When the band of the rock of CH3 bonded to Si (mixed with the symmetric Si-O stretch of O bonded to two Si; the highest in wavenumber of 3 such; 2 modes per cell) at the reacting site after the step O-H* + O-SiMe2(NMe2)* → (O)2SiMe2* + HNMe2 (earlier: SiMe2(NMe2)2 binds at O-H and loses NMe2 as HNMe2) on amorphous SiO₂ with 4.1 OH/nm² (1.5 nm² cell) is calculated with GGA-PBEsol (remark: such values missed their lab check in r2SCAN+rVV10; one small patch, and a learned potential made the glass; the product may have lower forms), the harmonic freq. (intensity-weighted avg.) is 849 cm^-1. When a surface Ta atom (bonded to 5 N, and to O of the adsorbate; 0.5 Å below the adsorbate-free surface's top heavy atom; one of 4 alike) beside intact adsorbed Ti(OiPr)4 on clean, distorted cubic TaN(100) surface (coverage 0.65 per nm²) is calculated with RPBE ΔSCF on r²SCAN+rVV10 geometries (remark: its lab check passed, but had no case like this; the thin slab distorts; the surface is metastable, as it has a lower form; the slab is probably too thin, so it may be 0.4 eV off; its calibration, in a metal, may not carry over), the EB(Ta 4f7/2) (EF = 0, calibrated to one experimental line) is 23.83 eV. When Ti-substituted Pca2₁ HfO₂, 12.5% of cation sites (clamped to the polar phase's (001) plane at +2% biaxial strain, in its own lowest orientation, one quasi-random Hf28Ti4O64 cell) is calculated with r²SCAN+rVV10, the volume per cation is 33.33 Å³ and the mean in-plane stress (tensile positive) is 4.4 GPa. When an O atom (bonded to 4 In; 2.97 Å from the defect) at an O vacancy (charge +2; the missing O was bonded to 4 In; nearest metals In at 2.2 Å, In at 2.4 Å, In at 2.5 Å, In at 2.7 Å and In at 3.6 Å) in amorphous multicomponent oxide with In, Ga and Zn cations in a mole ratio of 4:1:1 is calculated with r²SCAN (remark: such values missed their lab check; a learned potential made the glass), the ¹⁷O quadrupolar coupling constant C_Q is -3.96 MHz and the quadrupolar asymmetry parameter ηQ is 0.51.